At the optB88-vdW//rev-vdW-DF2 level, the reaction CH3CH2OH* → CH2CH2OH* + H* on Ru(0001) precovered with 1.3 dmpd per nm² (1.59 nm² cell, dmpd: 2,4-dimethylpentadienyl) (remark: the same calculation in rev-vdW-DF2 missed its lab check on clean surfaces' barriers; the clean surface's cell may differ in width) shows an E$_{TS}$(covered) − E$_{TS}$(clean), both relative to the gas phase of 0.17 eV.

According to r2SCAN on r2SCAN+rVV10 geometries, a C atom (bonded to 2 H and 2 C; one of 2 alike) of intact adsorbed Ru(EtCp)2 on clean p(2×2)-reconstructed Si$_{0.5}$Ge$_{0.5}$(100) surface with asymmetric dimers (at a coverage of 0.82/nm²) (remark: one random arrangement of the alloy; partly dissociated, with a bond stretched by over 18%) has a ground-state Bader charge of C of 0.06 e, a final-state partial charge on C from Bader analysis, including the charge of the core hole of -1.08 e, an extra electrons in the adsorbate's Bader volumes with the core hole relative to the ground state (overestimate of charge transfer) of 0.22 and a range (max − min) of C 1s shifts over like atoms in the initial-state approximation of 0.29 eV.